Computed values

Task: estimate the r2SCAN on r2SCAN+rVV10 geometries result for the reaction B-O + HCl → B-Cl + H-O of one molecule with one B-O bond in borophosphosilicate glass (Si28B6P4O75, B:P:Si = 3:2:14) (one 1.35 Å bond screened for low product energy, nearest neighbours 3 O for the attacked B and 1 B plus 1 Si for the leaving O, whose bond angle is 134°) (remark: the same calculation in r2SCAN+rVV10 missed its lab check on reaction energies; the glass is a bond-switching model; the attacked bond doesn't fully break).
Answer: ΔE_rxn (vs. free molecule + empty glass, negative = favourable) -0.21 eV

Q: What does transition-state theory on optB88-vdW//r2SCAN+rVV10 give for the reaction [C4H7O]* + Mo(PhEt)2 → [C4H7O]Mo(PhEt)* + PhEt (Mo(PhEt)2 = bis(ethylbenzene)molybdenum) at a full inhibitor layer of butanal (bound by butanal → C4H7O* + ½ H2; 4.0 per nm²) on bare W(110) (1.48 nm² cell, gas at 10 Pa) (remark: not checked against measurements; a structure isn't fully relaxed; from a constrained structure, not a true saddle; with estimated vibrations)?
A: The decadic logarithm of the rate coefficient in s⁻¹ for reaction out of the adsorbed state at 250 °C is -5.8.